{"compound": "4L-WS₂ with an AbA–BcB–CaC–AbA stacking sequence", "system": "sites lettered from the bottom, anions in capitals, doped by two symmetric gates, carriers at 300 K, atoms held fixed, steps are vacuum above minus below, each extrapolated to the plane midway between the outermost atoms", "method": "LDA", "remark": "the same calculation in r2SCAN+rVV10 missed its lab check", "Δφ (3×10¹³ holes/cm²) [mV]": -105.3, "Δφ (1×10¹³ holes/cm²) [mV]": -182.3, "Δφ (0.3×10¹³ holes/cm²) [mV]": -220.2, "potential step ΔV at zero doping [mV]": -238.3, "Δφ (0.3×10¹³ electrons/cm²) [mV]": -212.2, "Δφ (1×10¹³ electrons/cm²) [mV]": -159.7}
{"compound": "a-GaZnO (Ga:Zn = 5:1)", "system": "O atom (neighbours Ga at 1.88 Å (which has 4 O), Zn at 2.08 Å (4 O), Ga at 2.10 Å (4 O), Ga at 2.15 Å (6 O); 2.76 Å from the defect) at an O vacancy (charge +1; the missing O was bonded to 3 Ga and 1 Zn; nearest metals Ga at 1.6 Å, Ga at 1.9 Å, Zn at 2.6 Å, Ga at 2.8 Å and Ga at 3.6 Å)", "method": "LAK on r2SCAN geometries", "remark": "a learned potential made the glass; this form is never the stable one in HSE06", "site-projected s spin magnetisation (PAW sphere) [electrons]": 0.005, "p-orbital spin population in the atom's PAW sphere [electrons]": 0.054}
{"compound": "thin melt-and-quench SiO₂ overlayer on the (110) surface of bcc W", "system": "layer of 40 atoms per nm², mean of 2 samples, 114 Å² surface cell", "method": "r2SCAN", "remark": "a learned potential made the layer", "average interfacial W-O bond length (added atoms to substrate) [angstrom]": 2.13, "average interfacial W-Si bond length (added atoms to substrate) [angstrom]": 2.67}
{"compound": "β-Si₃N₄(0001) surface terminated with 6.0 NH₂ and 6.0 NH per nm²", "system": "band of the symmetric N-H stretch of NH2 bonded to Si (2 modes per cell) at the reacting site after the step N-H* + Hf(NMe2)4 → N-Hf(NMe2)3* + HNMe2, 1.5 nm² cell", "method": "PBEsol", "remark": "such values missed their lab check in r2SCAN+rVV10; the product may have lower forms", "ω_harm (intensity-weighted mean) [cm^-1]": 3394}
{"compound": "H-covered Si(001)-2×1", "system": "band of the Ge-H stretch of GeH bonded to three Si (one mode per cell) at the reacting site after the step H* + H* → H2(g) (with one atom from each of two neighbouring top atoms that aren't dimerised (SiH-H and GeH-H); each site atom also has an outer H), 2.4 nm² cell", "method": "PBEsol", "remark": "the product may have lower forms", "harmonic frequency ω [cm^-1]": 2014}
{"compound": "sphalerite-structure GaN:Lu (50 at.% of cations)", "system": "stress-free, one quasi-random Ga24Lu24N48 cell", "method": "HSE06 on r2SCAN+rVV10 geometries", "remark": "not checked against measurements", "ΔE vs. wurtzite (B4) [meV per formula unit]": 114.8}
{"compound": "Ir substituted at the Zr position in non-crystalline ZrB₂", "system": "mean over sites", "method": "RPBE on r2SCAN geometries", "remark": "not checked against measurements; a learned potential made the glass", "substitutional defect formation energy (bulk Ir and bulk Zr reservoirs) [eV]": 1.43}
{"compound": "aqueous species Au(S₂O₃)₂³⁻", "system": "linear, singlet, ligand bound by 2 S; ligand, in any protonation state: thiosulfate", "method": "ωB97M-V/SMD//B3LYP-D4 with no outer waters", "HOMO energy [eV]": -8.247, "LUMO energy (may be a diffuse state) [eV]": 0.729, "ΔG_solv (implicit solvent) [kJ/mol]": -1483.6, "dipole moment in the center-of-mass frame [D]": 9.98}
{"compound": "fluorinated (-111) facet of m-HfO₂ carrying 18.3 F per nm²", "system": "one impact of a neutral 25 eV Ar atom, incident along the normal, aimed at a point 0.1 Å from the highest Hf atom, on a line that passes 0.54 Å from F 1.8 Å above the top and 0.10 Å from Hf at the top, slab at 0 K, depths below the host's highest atom, negative above it", "method": "r2SCAN molecular dynamics", "remark": "one trajectory, not a mean", "projectile kinetic energy Ek at time 43.4 fs [eV]": 3.79, "projectile kinetic energy Ek at time 61.1 fs [eV]": 2.10, "projectile kinetic energy Ek at time 99.3 fs [eV]": 2.68, "projectile kinetic energy Ek at time 117.3 fs [eV]": 3.33, "projectile kinetic energy Ek at time 132.3 fs [eV]": 3.46, "projectile kinetic energy Ek at time 162.3 fs [eV]": 3.52}
{"compound": "heavily arsenic-doped Si₃Ge (P-4m2) with 12.5% germanium-site substitution (1.5×10²¹ cm⁻³)", "system": "ordered alloy, periodic array of neutral dopants, at the undoped r2SCAN lattice, no spin-orbit coupling", "method": "HSE06 on r2SCAN geometries", "remark": "this method missed its lab check; the sampled k-points may miss some valleys", "Fermi energy referenced to the VBM [eV]": 1.370, "electron optical effective mass [m0]": 0.436, "intraband plasma frequency [eV]": 2.18}
{"compound": "H_i in a-In-Zn-O (In:Zn = 1:3)", "system": "153-atom sample no. 6, Fermi level at the conduction band minimum, against ½H2", "method": "HISS", "remark": "a learned potential made the glass; not checked against measurements", "lowest defect formation energy over all sites, charge state +1 [eV]": -0.96, "formation energy at the energetically preferred site for net charge -1, taking only the hydride form for the -1 state [eV]": 0.74}
{"compound": "HF₂⁻-induced gallium–nitrogen bond scission in [Ga(OH)₃–NH₂]⁻(aq) (a molecular model of GaN under basic conditions)", "system": "3 further explicit waters, etchant at 1 mol/L, a path on which the metal first binds the new group", "method": "B3LYP-D4/C-PCM", "remark": "this method missed its lab check; continuum solvation is poor at so high a charge; the metal has fewer neighbors than in many solids, so may react far more easily than its film; the metal may hold too few waters; ωB97M-V's barriers on metals are below measured ones", "rise in G at 25 °C evaluated between the same two points as the ωB97M-V barrier [kJ/mol]": 16.7}
{"compound": "amorphous InGaZnO4 of low density (4.75 g/cm³)", "system": "In atom (bonded to 5 O at 2.09 to 2.19 Å), defect-free, quenched sample 4", "method": "LAK on r2SCAN geometries", "remark": "such values missed their lab check, which had only other elements; a learned potential made the glass; the sign means little, as η is near 1", "¹¹⁵In NMR quadrupolar coupling parameter C_Q [MHz]": 224}
{"compound": "antiparallel bilayer HfSe₂ with eclipsed interfacial anions (AbC CbA stacking)", "system": "at -4% biaxial strain, sites lettered from the bottom, anions in capitals", "method": "rev-vdW-DF2", "remark": "not checked against measurements; rough, as the gap is nearly or fully closed; sensitive to the choice of valence shells", "E_tot − E_tot(AbC AcB stacking) [meV per unit cell]": 64.08, "interlayer gap Δz between the interfacial atomic planes [angstrom]": 3.571}
{"compound": "aqueous-phase hydrolysis of the Ga-P linkage by water in the Ga(OH)₂(H₂O)-PH₂ cluster representing GaP", "system": "no further explicit waters, etchant at 1 mol/L, hydrolysis", "method": "PBE0-D3(BJ)/SMD//B3LYP-D4", "remark": "this method missed its lab check; in ωB97M-V/SMD it lies below a neighboring minimum, so is no barrier from that side; includes the metal's uptake of water; the metal may hold too few waters", "G(TS2) − G(separated reactants) for the Ga–P bond-breaking step at 25 °C [kJ/mol]": 20.4}
{"compound": "aqueous conversion of [B(HO2)(OH)3]⁻ (tetrahedral, singlet, ligand bound by 1 O, protonated at O) to [B(O2)(OH)2]⁻ (tetrahedral, singlet, ligand bound by 2 O)", "system": "balanced by liquid water; ligand, in any protonation state: peroxide", "method": "PBE0-D3(BJ)/SMD//B3LYP-D4 with no outer waters", "remark": "not checked against measurements", "standard Gibbs free energy change at 25 °C [kJ/mol]": 13.5}